First-principles data

According to r²SCAN, Ca3Al2Hf2SiO12 (I4122) has a volume of 12.0 Å³ per atom.
At the r²SCAN level, Zr$_{19}$Te$_{21}$ (P31m, no. 157) shows a volume of 25.3 Å³ per atom.
According to r2SCAN+rVV10, La$_{2}$SiO$_{4}$Se (Pbcm, no. 57) has a volume of 16.0 Å³ per atom.
According to GGA-PBEsol, TaIr$_{4}$Ga$_{3}$ (I4/mmm, no. 139) has a volume of 14.3 Å³ per atom.
At the r2SCAN+rVV10 level, BaSr$_{4}$Te$_{5}$ (I4/mmm, no. 139) shows a volume of 38.4 Å³ per atom.
At the r²SCAN level, Ge$_{7}$SiO$_{16}$ (Fmmm, no. 69) shows a volume of 9.1 Å³ per atom.
At the r²SCAN level, Zr$_{3}$Nb$_{2}$MnGe$_{3}$ (Pmmn, no. 59) shows a volume of 18.2 Å³ per atom.
At the r²SCAN level, AgGaSiS4 (I-4) shows a volume of 21.5 Å³ per atom.
According to r2SCAN+rVV10, Cu$_{2}$HgSiTe$_{3}$S (Cm, no. 8) has a volume of 25.2 Å³ per atom.
At the r²SCAN level, Ba(O$_{2}$)$_{2}$ (P4$_{2}$/mnm, no. 136) shows a volume of 16.7 Å³ per atom.
At the r²SCAN level, PtBe$_{3}$ (I4/mmm, no. 139) shows a volume of 9.9 Å³ per atom.
According to r²SCAN, Cs$_{2}$Tl$_{2}$Pb (C2/c, no. 15) has a volume of 45.8 Å³ per atom.